Simulation summary

Crystal & Space group & Case & Functional & Result \\
\hline
MnAu3 & I4/mmm & (100) surface, 6.0 Å film & BEEF-vdW & electronic DOS in a window of about ±0.2 eV centered on the Fermi energy 0.483 states/eV per atom; largest on-site spin moment 4.140 μ_B \\
Ba$_{2}$MgF$_{6}$ & - & (100) slab, about 8 Å thick (on the ordered crystal's own axes) & HISS & computed minimum direct band gap 8.554 eV \\
Ti$_{4}$SiN$_{2}$ & Cmcm, #63 & neutral interstitial N, 42-atom cell, from the pure elements & DFT-PBEsol & ΔE$_{f}$ -0.69 eV \\
GeO2 & Pna21 & (010) surface, 14.3 Å film & DFT-HSE06 & electron affinity 5.10 eV \\